First-principles data

r2SCAN gives YCu3Se3 (space group R-3) a mean atomic volume of 20 Å^3/atom.